Calculated properties

Ta14W2Sb [I4/mmm, tetragonal] | r2SCAN+rVV10 | atomic volume: 17.7 Å3/atom
Na3Er4Pd24AuO32 [Im-3, cubic] | r²SCAN | atomic volume: 11.9 Å3/atom